Simulation summary

* Be and Hf co-doped wurtzite GaN (12.5% and 12.5% of cation sites, respectively), stress-free, one quasi-random Ga36Be6Hf6N48 cell, single domain: r²SCAN (remark: the same calculation in r2SCAN+rVV10 missed its lab check) piezoelectric strain coefficient d33 8.4 pm/V, piezoelectric strain coefficient d31 -3.3 pm/V, piezoelectric strain coefficient d15 -2.2 pm/V, d33,f of a substrate-clamped film along the c axis 5.71 pm/V
* monoclinic hafnium dioxide, N_O, on the O site with 3 Hf neighbours at a mean 2.08 Å, net spin 1 μB at charge +6 and 0 μB at charge +5, in a metastable form at charge +5: HSE06 (remark: it has rearranged away from the named sites; an unsure charge correction; the host also self-traps holes; such barriers missed their lab check, and real ones can be far lower) classical hole-capture energy barrier from the crossing of the configuration-coordinate curves, initial charge +5 0.27 eV
* W_Ga with added H near the a-SiO2/a-InGaZnO4 interface, 2.7 Å into the amorphous InGaZnO4 from interface 1: TASK (remark: one site in one model; the glass itself may hold the carrier; the passivant doesn't stay bonded at the defect; includes a wider rearrangement of the stack; an unsure charge correction; its depth differs with its charge; the same calculation in HSE06 missed its lab check) E(+4/+1) − E_V, with E_V of amorphous InGaZnO4 2.16 eV
* clean Cu(111) vs. methylated amorphous SiO2 as a proxy for SiOCH, with Si-CH3 and OH densities of 2.8 and 1.4 nm⁻², initial uptake of bis(cyclopentadienyl)cobalt after the inhibitor aniline (100 Pa; a layer with a one-molecule gap in each cell wherever it stays), precursor at 10 Pa: transition-state theory on rev-vdW-DF2//r2SCAN+rVV10 (no better than guessing on published processes) (remark: this method missed its lab check on sticking probabilities; first steps on ideal surfaces, not a film's selectivity; one patch of a glass that a learned potential made; the slab may have a lower form; this approach missed its lab check on selectivity; uptake on Cu(111) is rough; uptake on SiOCH is rough) lg of the substrate-to-substrate uptake rate ratio, Cu(111) divided by SiOCH, T = 150 °C 10.5, lg of the substrate-to-substrate uptake rate ratio, Cu(111) divided by SiOCH, T = 250 °C 7.4, lg of the substrate-to-substrate uptake rate ratio, Cu(111) divided by SiOCH, T = 350 °C 5.4